Simulation summary

Within r2SCAN, InBiO4 in P2/c (+3% biaxial strain in the (001) plane) is found to have an a of 5.095 angstrom, a cell length b of 6.052 angstrom, a cell length c of 5.253 angstrom, a theoretical density of 7.954 g/cc, a mean nearest-neighbour distance of 2.095 angstrom and a min. Bi–1NN distance of 2.068 angstrom.